Computed values

r2SCAN+rVV10 predicts that a free-standing (110) film of 8 cation layers cut from polar orthorhombic (Pca21) ZrO2 (polar axis c, with 1 NH3 taken up on each face per 37 Å² cell) (remark: not checked against measurements) has a surface energy (mean of both faces, relative to the crystal and free NH3 at 0 K) of 1.2 J m⁻², a total energy referenced to the bulk monoclinic (P21/c) crystal and isolated NH₃ molecules at T = 0 K of 389.8 meV per cation, an E(parent bulk) − E(monoclinic P21/c bulk) of 34.8 meV per cation and a total-energy change on adsorption per NH₃ added to the pristine slab (negative if stabilizing) of -1.533 eV. one-shot HSE06 on r2SCAN+rVV10 orbitals and geometries gives a (010)-cut slab of θ-Al₂O₃ (C2/m) with 12 cationic layers and vacuum on both sides (bare slab, Miller indices for a 11.8 × 2.9 × 5.6 Å cell) (remark: not checked against measurements) a surface energy (mean of both faces) of 1.9 J m⁻², an energy relative to the bulk α (corundum, R-3c) phase of 356.6 meV per cation and an energy of the crystal that it was cut from relative to the bulk α (corundum, R-3c) phase of 45.1 meV per cation. r2SCAN+rVV10 predicts that a free-standing (100) film of 5 cation layers cut from antipolar orthorhombic (Pbca) Hf0.5Zr0.5O2 (indexed on a 10.0 × 5.2 × 5.1 Å cell, Hf and Zr in alternate planes, bare) (remark: not checked against measurements) has a surface energy (mean of both faces) of 2.3 J m⁻², an E − E(bulk monoclinic P21/c) of 789.1 meV per cation, an E(parent bulk) − E(monoclinic P21/c bulk) of 21.6 meV per cation and an absolute difference in E_vac between the top and bottom surfaces of 0.30 eV. one-shot HSE06 on r2SCAN+rVV10 orbitals and geometries predicts that a free-standing (001) film of 7 cation layers cut from rutile (P42/mnm) TiO2 (bare) (remark: not checked against measurements) has a surface energy (mean of both faces) of 1.6 J m⁻².